Computed values

LDA predicts that SnAl₃Ru₄ (space group Im-3m) (remark: doubtful: it includes the strain energy of another functional's geometry) has an energy of mixing from RuAl and RuSn in the Pm-3m structure of 11.20 meV/atom. SCAN gives Sn₃AlRu₄ (space group Im-3m) (remark: doubtful: it includes the strain energy of another functional's geometry) an energy of mixing from RuAl and RuSn in the Pm-3m structure of -15.23 meV/atom.